SOGGA11 predicts that Ni6CoCu2In6 (space group R-3, no. 148) (remark: doubtful: it includes the strain energy of another functional's geometry) has an enthalpy of mixing ΔH_mix from the P-3m1 end members Ni2CuIn2 and Ni2CoIn2 of -2.017 meV per atom.